| formula | space group | system | method | result |
|---|---|---|---|---|
| F6 Ir1 Li1 Na1 | P-31c, no. 163 | iridium-193 Mössbauer spectra | r2SCAN | chemical isomer shift of Ir relative to iridium metal -1.63 mm/s |
| Ir1 Pt2 Zn6 | C2/m, no. 12 | iridium-193 Mössbauer spectra | r2SCAN | chemical isomer shift of Ir relative to iridium metal -1.11 mm/s |
| ZrIrCu4 | F-43m | 193Ir Mössbauer spectrum | r2SCAN | chemical isomer shift of Ir relative to iridium metal -0.25 mm/s; Ir Mössbauer ΔE_Q 0.00 mm/s |
| Ir4 Sc3 Y1 | P4/mmm, no. 123 | iridium-193 Mössbauer spectra | r2SCAN | chemical isomer shift of Ir relative to iridium metal 1.16 mm/s |
| Co1 Ir1 Ru1 | Cmcm, no. 63 | iridium-193 Mössbauer spectra | r2SCAN | chemical isomer shift of Ir relative to iridium metal 1.04 mm/s |
| Li2MgIr | P-43m | 193Ir Mössbauer spectrum | r2SCAN | chemical isomer shift of Ir relative to iridium metal 0.94 mm/s |
| Ir1 La2 Rh1 Sn4 | Amm2, no. 38 | iridium-193 Mössbauer spectra | r2SCAN | chemical isomer shift of Ir relative to iridium metal -0.08 mm/s |
| Ir1 Ta3 V8 | R3m, no. 160 | iridium-193 Mössbauer spectra | r2SCAN | chemical isomer shift of Ir relative to iridium metal 0.69 mm/s |
| Rh2Ir | I4/mmm | 193Ir Mössbauer spectrum | r2SCAN | chemical isomer shift of Ir relative to iridium metal 0.56 mm/s |
| Ag1 Ba2 Ir1 Zn6 | Fm-3m, no. 225 | iridium-193 Mössbauer spectra | r2SCAN | chemical isomer shift of Ir relative to iridium metal 0.55 mm/s; Ir Mössbauer ΔE_Q 0.00 mm/s |
| La2IrPdSi4 | Amm2 | 193Ir Mössbauer spectrum | r2SCAN | chemical isomer shift of Ir relative to iridium metal 0.78 mm/s |
| Cu1 Ga2 Ir1 | Cmme, no. 67 | iridium-193 Mössbauer spectra | r2SCAN | chemical isomer shift of Ir relative to iridium metal -1.05 mm/s |
| Ir2 La5 | C2/c, no. 15 | iridium-193 Mössbauer spectra | r2SCAN | chemical isomer shift of Ir relative to iridium metal 2.82 mm/s |
| Cl11 Ir1 La6 | C2/m, no. 12 | iridium-193 Mössbauer spectra | r²SCAN+rVV10 | chemical isomer shift of Ir relative to iridium metal 3.32 mm/s |
| Ba3 Ir1 K3 O8 | R-3m, no. 166 | iridium-193 Mössbauer spectra | r2SCAN | chemical isomer shift of Ir relative to iridium metal 1.18 mm/s |
| cubic Laves phase LuIr2 | - | iridium-193 Mössbauer spectra | r2SCAN | chemical isomer shift of Ir relative to iridium metal 1.01 mm/s |
| Ca2 Ir1 Pt1 Zn1 | Imm2, no. 44 | iridium-193 Mössbauer spectra | r2SCAN | chemical isomer shift of Ir relative to iridium metal 1.17 mm/s |
| Ir1 Ru1 Si2 | Cm, no. 8 | iridium-193 Mössbauer spectra | r2SCAN | chemical isomer shift of Ir relative to iridium metal -0.51 mm/s |
| La2IrSn | P21/m | 193Ir Mössbauer spectrum | r2SCAN | chemical isomer shift of Ir relative to iridium metal 2.33 mm/s |
| KIrH2Cl8 | P-1 | 193Ir Mössbauer spectrum | r²SCAN+rVV10 | chemical isomer shift of Ir relative to iridium metal -0.37 mm/s |
| Al1 Hf1 Ir1 Rh1 | F-43m, no. 216 | iridium-193 Mössbauer spectra | r2SCAN | chemical isomer shift of Ir relative to iridium metal 0.68 mm/s; Ir Mössbauer ΔE_Q 0.00 mm/s |
| Ir3 Si1 Y2 | P6_3/mmc, no. 194 | iridium-193 Mössbauer spectra | r2SCAN | chemical isomer shift of Ir relative to iridium metal 0.55 mm/s |
| Ca1 Cu1 Ir1 La1 | Amm2, no. 38 | iridium-193 Mössbauer spectra | r2SCAN | chemical isomer shift of Ir relative to iridium metal 2.29 mm/s |
| Au1 Ga1 Ir1 La2 | P2_1/m, no. 11 | iridium-193 Mössbauer spectra | r2SCAN | chemical isomer shift of Ir relative to iridium metal 2.00 mm/s |
| Ir2 Ni3 | R-3m, no. 166 | iridium-193 Mössbauer spectra | r2SCAN | chemical isomer shift of Ir relative to iridium metal 0.77 mm/s |
| Mo3IrB3 | Cmcm | 193Ir Mössbauer spectrum | r2SCAN | chemical isomer shift of Ir relative to iridium metal 0.70 mm/s |
| BaLaIr4Ge4 | P4/mmm | 193Ir Mössbauer spectrum | r2SCAN | chemical isomer shift of Ir relative to iridium metal -0.65 mm/s |
| La4IrSn8 | Pmm2 | 193Ir Mössbauer spectrum | r2SCAN | chemical isomer shift of Ir relative to iridium metal -0.35 mm/s |
| Nb2Fe3Ir | R-3m | 193Ir Mössbauer spectrum | r2SCAN | chemical isomer shift of Ir relative to iridium metal 1.87 mm/s |
| Gd3 Ir1 | Pnma, no. 62 | iridium-193 Mössbauer spectra | r2SCAN | chemical isomer shift of Ir relative to iridium metal 2.83 mm/s |
| Ir1 S6 Ta2 | C2/m, no. 12 | iridium-193 Mössbauer spectra | r²SCAN+rVV10 | chemical isomer shift of Ir relative to iridium metal -0.91 mm/s |
| Sr3Mn2IrO9 | P-3m1 | 193Ir Mössbauer spectrum | r2SCAN | chemical isomer shift of Ir relative to iridium metal 0.36 mm/s |